Calculated properties

Calculations on CuMgRhF6 [P42nm] with DFT-r2SCAN yield a magnetic moment of 0.00 μB per atom.
With DFT-r2SCAN, we obtain for Cu4AuGe [No. 74] a volume-normalised absorption cross-section of a small spherical particle in water over 400–700 nm of 20 μm²/μm³ and a volume-normalised absorption cross-section of a small spherical particle in water over 700–1350 nm of 2.7 μm²/μm³.
Calculations on Na3YIn2O6 [No. 12] with DFT-r2SCAN yield a per-atom electron population of the occupied O(2p) states of 5.1 and a centre of gravity of the occupied O 2p states with respect to the top of the valence band of -1.24 eV.
Calculations on copper(II) fluoride (CuF2) [No. 62] with r2SCAN+U yield a Cu-site V_zz of 26.1 ×10²¹ V/m², an asymmetry parameter of the electric field gradient at Cu of 0.23, a modulus of the copper nuclear quadrupole coupling e²Qq/h of 139 MHz and a maximum copper nuclear quadrupole resonance (NQR) frequency of 69.9 MHz.